Simulation summary

1. VF4 (vanadium tetrafluoride) (No. 14), start: r²SCAN: spin-polarised G0W0 from r2SCAN margin from the conduction edge up to the lowest empty d level by G0W0 from r2SCAN 0.00 eV
2. RhFe3Zn2O8 (No. 166), start: r²SCAN: spin-polarised G0W0 from r2SCAN margin from the conduction edge up to the lowest empty d level by G0W0 from r2SCAN 0.00 eV